First-principles data

beta-NaFeO2-type zinc germanium nitride, (100) surface, 8.3 Å film by PET-OMat-S+D3(BJ) (machine-learned potential) => γ_surf 1.91 J/m2
ordered CdSe0.5Te0.5 in No. 156, (11-20) surface, 6.7 Å film by PBEsol => conduction band minimum below the vacuum level 3.91 eV
Al5In3P4As2Sb2 in Cm by PBEsol => average distance between In and its 4 nearest neighbours 2.610 Å, average distance between Al and its 4 nearest neighbours 2.487 Å
FeCo2Ni in No. 119, (100) surface, 3.5 Å film by WC => N(E) within ~0.2 eV of EF 1.294 states/eV per atom, DOS spin polarization near EF -69.78 %, maximum site-projected spin moment 3.015 Bohr magnetons
SnSi2Ge3 in No. 44, (010) surface, 6.1 Å film, hydrogen-capped by PBE0@PBE => conduction band minimum below the vacuum level 2.59 eV
PdNb2S6, neutral Vac_{S} defect (site 2 of 3) in a sheet, 27-atom cell by LDA => work function φ 5.90 eV
BaHgPb in C2/m, (001) surface, 18.3 Å film by PBEsol => N(E) within ~0.2 eV of EF 0.403 states/eV per atom
Hf2CSn MAX phase, neutral Vac_{Sn} defect, 32-atom cell, from the pure elements by PET-OMat-S (machine-learned potential) => formation energy E_f 2.18 eV
Cs2HfS3 in No. 11, (010) surface, 3.9 Å film by HSE06@PBE => conduction band minimum below the vacuum level 1.59 eV
C38-type manganese aluminum germanide, (100) surface, 3.9 Å film by PBE => N(E) within ~0.2 eV of EF 0.856 states/eV per atom, DOS spin polarization near EF -48.14 %, maximum site-projected spin moment 3.244 Bohr magnetons
delta3-molybdenum mononitride, neutral B_{i} defect, 32-atom cell, Mo-rich by rev-vdW-DF2 (remark: doubtful: it includes the strain energy of another functional's geometry) => formation energy E_f 3.59 eV
KCNS in Pbcm by PBE (remark: doubtful: it includes the strain energy of another functional's geometry) => enthalpy of formation -0.45 eV atom⁻¹ [lab value: formation enthalpy = -200.2 kJ/mol, or -0.5187 eV/atom (298 K)]
L12 MnPt3 in Pm-3m by PBEsol => unit-cell edge length a 3.869 Å, ρ 18.36 g/cc, mean nearest-neighbour distance 2.736 Å, minimum distance between any two atoms 2.736 Å [lab value: a = 3.89 Å (Cu3Au type, X-ray diffraction)]
Ti2SeS in Imm2, (100) surface, 6.6 Å film by PBEsol => γ_surf 1.62 J/m2
Ni3Sn2Bi2 in No. 12, (110) surface, 7.7 Å film by PBEsol => calculated band gap 0.00 eV
dysprosium aluminate in No. 167 by PBEsol => unit-cell edge length a 5.259 Å, cell parameter along the c axis 12.62 Å, ρ 7.827 g/cc, mean nearest-neighbour distance 1.958 Å, average distance between Dy and its 3 nearest neighbours 2.250 Å [lab value: DyAlO3 (perovskite, Pnma): density = 7.702 g/cm³ (from unit-cell volume)]
Sc2GaN3 in No. 164, (10-10) surface, 5.4 Å film by PBEsol => γ_surf 2.14 J/m2
HfVNiSi2 in I-4m2, (100) surface, 3.7 Å film by PBEsol => mean nearest-neighbour distance 2.396 Å, film thickness measured between the outermost atomic centers 3.200 Å, minimum distance between any two atoms 2.271 Å
MnZnO2 in P1, neutral O vacancy (site 3 of 4), 32-atom cell, from the pure elements by PBE => formation energy E_f 3.46 eV
baddeleyite-type hafnium oxide, (001) surface, 5.2 Å film by PBE => conduction band minimum below the vacuum level 2.70 eV [lab value: HfO2 (phase not stated): electron affinity = 2.5 eV]
InGaTeSe, sheet by r2SCAN (remark: doubtful) => ionization potential (IP) 5.69 eV
MnCoAl2, (110) film, about 8 Å thick by optB86b-vdW => N(E) within ~0.2 eV of EF 0.833 states/eV per atom, DOS spin polarization near EF -7.69 %, maximum site-projected spin moment 2.765 Bohr magnetons
PtCuAl4 in No. 97 by EAM (force field) => cell volume per atom 16.2 Å³/atom
scheelite-type zirconium germanate, (001) surface, 7.9 Å film by r2SCAN => mean nearest-neighbour distance 1.833 Å, film thickness measured between the outermost atomic centers 7.070 Å, minimum distance between any two atoms 1.777 Å